{"formula": "Sc:HfO2, monoclinic P21/c, with Sc on 6.25% of cation sites, compensating V_O on 1.56% and uncompensated V_O on 3.12% of O sites", "case": "zero external stress, random alloy modelled by one Hf30Sc2O61 SQS", "xc": "r²SCAN+rVV10", "remark": "not checked against measurements", "theoretical energy gap (counting any defect levels) [eV]": 1.05}
{"formula": "Co substituting for Ru at the Σ3 (112)[1-10] symmetric tilt grain boundary in CsCl-type RuAl", "case": "2.29 solute atoms/nm²", "xc": "LDA", "remark": "the functionals differ on the solute's moment", "m_Co, magnetic moment of the Co solute [μB]": 0.74}
{"formula": "CH2 adsorbed on hydroxylated α-Al2O3(0001), with 15.3 bridging OH per nm²", "case": "coverage 0.73 per nm², reacted: CH3 (with H from the surface, on O)", "xc": "ωB97M-V//r²SCAN+rVV10", "remark": "not checked against measurements; other products may be lower", "adsorption energy of the reacted state relative to the gas-phase molecule (negative if exothermic) [eV]": -4.09}
{"formula": "Si on the Ni site at the (110) twin boundary in MnP-type NiSi", "case": "1.47 solute atoms/nm²", "xc": "LAK + Landauer transport", "remark": "the same calculation in r2SCAN missed its lab check on pure metals' clean boundaries; may not be converged", "solute-induced increase in specific grain boundary resistance [fΩ m²]": 0.050, "specific resistance (resistance × area) [fΩ m²]": 1.24, "R̄ [%]": 42.6, "Landauer–Büttiker conductance per unit area [×10¹⁵ S/m²]": 0.3438}